{"formula": "HfSn₂S₆", "sg": "P3̄1m", "xc": "r²SCAN+rVV10", "net magnetic moment μ [Bohr magnetons per atom]": 0.00}
{"formula": "TlAsSe2", "sg": "P21", "xc": "r²SCAN with spin-orbit coupling", "r2SCAN VBM valley splitting [meV]": 0.000}
{"formula": "Li₄TiS₄", "sg": "I222", "xc": "r²SCAN+rVV10", "volumetric mass density [g/cm³]": 1.93, "energy above the lowest-energy combination of other phases [meV per atom]": 59, "atomization energy per atom [eV/atom]": 4.12}
{"formula": "PdGa₂", "sg": "Fm3̄m", "xc": "DFT-r2SCAN", "formation energy per atom [eV/atom]": -0.44}
{"formula": "rhodium vanadate", "sg": "Pnma", "xc": "DFT-r2SCAN", "volumetric mass density [g/cm³]": 5.02, "atomization energy per atom [eV/atom]": 5.44}
{"formula": "Ge in the Si(001) surface at a strain of +1% and As chemical potential Δμ = −0.05 eV", "xc": "r²SCAN", "γ [J m-2]": 0.491, "Δμ at which the surface clears [eV]": -0.949, "surface stress (mean) [N/m]": 1.96, "distance to the nearest phase boundary [eV]": 0.90, "ΔE_seg [eV]": -0.0291}
{"formula": "SiO2: α-quartz with 1 N and 3 H added, in charge state +1, structure bfadc3", "xc": "DFT-r2SCAN", "total energy change from the initial state [eV]": -1.42}
{"formula": "HfTiN₂", "sg": "R3̄m", "case": "(101̄4) surface", "xc": "DFT-r2SCAN", "E_surf [J m-2]": 1.56}
{"formula": "KOs2B2", "sg": "I4/mmm", "xc": "DFT-r2SCAN", "formation energy per atom [eV/atom]": 0.00}
{"formula": "Nb₃Rh₁₇", "sg": "R3̄m", "case": "(0001) surface", "xc": "DFT-PBE", "vacuum work function [eV]": 5.09}
{"formula": "Cu2ICl", "sg": "P4/nmm", "xc": "r²SCAN+D4", "volumetric mass density [g/cm³]": 5.38, "energy above the lowest-energy combination of other phases [meV per atom]": 80}
{"formula": "Ba2FeNbO6", "sg": "Fm-3m", "case": "neutral O vacancy, O-rich", "xc": "DFT-r2SCAN", "E_form [eV]": 4.23}